DFT results

Q: What does r2SCAN give for NbSb2 (niobium diantimonide) (space group C2/m) (-1.2% biaxial strain parallel to (010))?
A: The largest Sb–ligand distance in the first coordination shell is 3.037 Å and the strain component in the direction normal to (010) is 0.917 %.

Task: estimate the PBE result for InAlPSb (space group Pmm2) (+2% biaxial strain parallel to (001)).
Answer: largest Sb–ligand distance in the first coordination shell 2.802 Å and strain component in the direction normal to (001) -2.070 %

Q: What does PBEsol give for In4PAs2Sb (space group Cm) (-2.25% biaxial strain parallel to (001))?
A: The largest Sb–ligand distance in the first coordination shell is 2.765 Å and the strain component in the direction normal to (001) is 2.134 %.

Q: What does PBE+D3(BJ) give for Bi2Sb2S3Te3 (space group Cm) (+1% biaxial strain parallel to (010))?
A: The largest Sb–ligand distance in the first coordination shell is 2.747 Å and the strain component in the direction normal to (010) is -0.572 %.

Task: estimate the PBEsol result for InGaPSb (space group Pmm2) (-1.6% biaxial strain parallel to (010)).
Answer: largest Sb–ligand distance in the first coordination shell 2.739 Å and strain component in the direction normal to (010) 1.090 %

Q: What does PBE give for gold silver indium antimonide (AuAg8In2Sb) (space group Amm2) (+1.6% biaxial strain parallel to (001))?
A: The largest Sb–ligand distance in the first coordination shell is 3.235 Å and the strain component in the direction normal to (001) is -1.810 %.

Task: estimate the PBE result for Ga7P4Sb3 (space group Cm) (-1.5% biaxial strain parallel to (001)).
Answer: largest Sb–ligand distance in the first coordination shell 2.659 Å and strain component in the direction normal to (001) 1.019 %

Task: estimate the r2SCAN result for Na3Sb (sodium antimonide) (space group Pmm2) (at 2 gigapascals).
Answer: largest Sb–ligand distance in the first coordination shell 3.404 Å and change in cell volume -8.421 %

Q: What does PBE+D3(BJ) give for LaSbN2I2 (space group Pmm2)?
A: The largest Sb–ligand distance in the first coordination shell is 2.214 Å.

Task: estimate the PBE result for InGa3N3Sb (space group Pmm2) (+0.8% [100] uniaxial strain).
Answer: largest Sb–ligand distance in the first coordination shell 3.289 Å and strain averaged over the two transverse directions -0.315 %

Task: estimate the PBEsol result for Au2PbPSb (space group Amm2) (+3.6% [010] uniaxial strain).
Answer: largest Sb–ligand distance in the first coordination shell 2.567 Å and strain averaged over the two transverse directions -0.475 %

Task: estimate the PBEsol result for nickel indium antimonide (Ni2InSb) (space group Pmn21).
Answer: largest Sb–ligand distance in the first coordination shell 2.636 Å

Q: What does PBE give for bismuth antimonide (Bi3Sb) (space group Cm) (+1.5% [100] uniaxial strain)?
A: The largest Sb–ligand distance in the first coordination shell is 3.036 Å.

Q: What does r2SCAN give for Al3As2Sb (space group Cm) (+1% biaxial strain in the (001) plane)?
A: The largest Sb–ligand distance in the first coordination shell is 2.665 Å and the strain component in the direction normal to (001) is -0.775 %.

Q: What does PBE give for Ga4PAs2Sb (space group Amm2) (-1% uniaxial strain along [010])?
A: The largest Sb–ligand distance in the first coordination shell is 2.614 Å and the strain averaged over the two transverse directions is 0.222 %.

Task: estimate the PBEsol result for In3AlN2Sb2 (space group Pmm2) (-0.8% [010] uniaxial strain).
Answer: largest Sb–ligand distance in the first coordination shell 3.299 Å and strain averaged over the two transverse directions 0.304 %

Q: What does r²SCAN+D3(BJ) give for ordered Sb2S1.5Se1.5 (space group P21/m) (+0.5% biaxial strain parallel to (001))?
A: The largest Sb–ligand distance in the first coordination shell is 3.481 Å and the strain component in the direction normal to (001) is -0.460 %.

Q: What does r2SCAN give for ordered In0.75Al0.25Sb (space group Cm) (+2% biaxial strain parallel to (010))?
A: The largest Sb–ligand distance in the first coordination shell is 2.900 Å and the strain component in the direction normal to (010) is -1.192 %.

Q: What does r2SCAN give for FeSbO4 (iron antimonate) (space group F222) (+0.8% biaxial strain parallel to (100))?
A: The largest Sb–ligand distance in the first coordination shell is 1.990 Å and the strain component in the direction normal to (100) is -0.405 %.

Task: estimate the r²SCAN+D3(BJ) result for Bi2Sb4SeTe8 (space group Cm) (+3% biaxial strain parallel to (100)).
Answer: largest Sb–ligand distance in the first coordination shell 3.250 Å and strain component in the direction normal to (100) -2.921 %

Q: What does PBE+D3(BJ) give for Sb2Se3 (space group Pnma) (-0.75% uniaxial strain along [010])?
A: The largest Sb–ligand distance in the first coordination shell is 3.107 Å and the strain averaged over the two transverse directions is 0.252 %.

Q: What does PBEsol give for beta-antimony tetroxide (+3% [100] uniaxial strain)?
A: The largest Sb–ligand distance in the first coordination shell is 2.224 Å and the strain averaged over the two transverse directions is -0.595 %.

Q: What does PBE give for HfWSbP (space group Imm2) (+2.4% biaxial strain parallel to (001))?
A: The largest Sb–ligand distance in the first coordination shell is 2.899 Å and the strain component in the direction normal to (001) is -2.386 %.

Q: What does PBEsol give for BAl3Sb4 (space group Pmm2) (at 3 GPa)?
A: The largest Sb–ligand distance in the first coordination shell is 2.881 Å and the change in cell volume is -8.355 %.

Q: What does PBEsol give for Sb2WO6 (space group Aea2) (-1% biaxial strain parallel to (010))?
A: The largest Sb–ligand distance in the first coordination shell is 2.340 Å and the strain component in the direction normal to (010) is 1.572 %.

Task: estimate the PBEsol result for In3SbBi2 (space group Pmm2) (-2% biaxial strain parallel to (001)).
Answer: largest Sb–ligand distance in the first coordination shell 3.023 Å

Task: estimate the PBEsol result for GaIn3Sb4 (space group Amm2) (+1.2% uniaxial strain along [010]).
Answer: largest Sb–ligand distance in the first coordination shell 2.845 Å and strain averaged over the two transverse directions -0.325 %

Task: estimate the PBE result for Sn5SbAs6 (space group Cm) (+0.5% biaxial strain in the (100) plane).
Answer: largest Sb–ligand distance in the first coordination shell 2.794 Å and strain component in the direction normal to (100) -0.486 %

Task: estimate the r2SCAN result for gallium aluminum antimonide (Ga6AlSb7) (space group Imm2) (-0.5% biaxial strain parallel to (001)).
Answer: largest Sb–ligand distance in the first coordination shell 2.669 Å and strain component in the direction normal to (001) 0.439 %

Task: estimate the LDA result for AgSb2Au (space group Cmmm) (at 3 gigapascals).
Answer: largest Sb–ligand distance in the first coordination shell 3.161 Å and change in cell volume -3.304 %

Task: estimate the PBEsol result for ordered GaAs0.8Sb0.2 (space group Cm) (+1.5% [010] uniaxial strain).
Answer: largest Sb–ligand distance in the first coordination shell 2.628 Å and strain averaged over the two transverse directions -0.372 %

Q: What does PBE give for TaSbO5 (space group Cmcm) (at 3 gigapascals)?
A: The largest Sb–ligand distance in the first coordination shell is 1.927 Å and the change in cell volume is -4.152 %.